PH3S (space group R3m)
functional: r²SCAN+D4
density: 1.67 g/cm³
energy above competing phases: -19 meV/atom

NaW2N3 (space group R3m)
functional: r²SCAN
net magnetic moment: 0.0 μB/atom

Rb3NiO3 (space group P4_2nm)
functional: r²SCAN
largest atomic moment: 1.71 μB
magnetisation: 0.21 T
lead of parallel spins over the best other order: 1 meV per magnetic atom

CaNb3O6 (space group P6_322)
functional: GGA-PBEsol
formation energy: -2.7 eV/atom

Sr2FeF6 (space group Cmce)
functional: GGA-PBE
largest atomic moment: 3.35 μB
magnetisation: 0.33 T
lead of parallel spins over the best other order: 0.0 meV per magnetic atom

Rh2Ga (space group Pnma)
functional: GGA-PBE
volume: 14 Å³/atom

CdP4 (space group P21/c)
functional: GGA-PBE
computed band gap: 0.5 eV
experimental value: band gap 1.15 eV (monoclinic, polycrystal, thermal gap from electrical measurements, resistivity and Hall constant)

VCo3Ni (space group Cm)
functional: r²SCAN
net magnetic moment: 0.9 μB/atom